First-principles data

[LDA on r2SCAN+rVV10 geometries] wurtzite AlN(0001) film sandwiched between two W(110) electrodes under short-circuit boundary conditions, 10 cation planes thick, bcc W strained to fit the film, abrupt single-domain model (remark: the same calculation in HSE06 missed its lab check): electron barrier (interface that the polarization points away from) = 1.77 eV, electron barrier (interface that the polarization points toward) = 2.58 eV, hole barrier (interface that the polarization points away from) = 2.57 eV, hole barrier (interface that the polarization points toward) = 1.76 eV
[PBEsol with a finer k-mesh on r2SCAN+rVV10 geometries] polar Pca2_1 Hf0.5Zr0.5O2(001) slab between the (110) faces of two rhodium electrodes shorted together, 8 cation planes thick, ordered alloy, fcc Rh strained to fit the film, abrupt single-domain model, polarization counted from cubic fluorite (remark: the same calculation in HSE06 missed its lab check): electron barrier (interface that the polarization points away from) = 2.05 eV, electron barrier (interface that the polarization points toward) = 2.16 eV, hole barrier (interface that the polarization points away from) = 1.98 eV, hole barrier (interface that the polarization points toward) = 1.87 eV